r2SCAN predicts that tetragonal YNbO4 has a hole mass (in the ab plane) of 2.5 m_e and a hole mass (along c) of 4.1 m_e.

r2SCAN predicts that Rb2UO2F4 (space group C2/m) has an electron mass (along c) of 30 m_e.